First-principles data

VW3Ge2Si6 (C2/m), Ga substituting for Si (next to 1 Ge, 4 Si, 3 V and 2 W), 1 in 18; DFT-r2SCAN (remark: doubtful: it includes the strain energy of another functional's geometry); substitutional energy 0.54 eV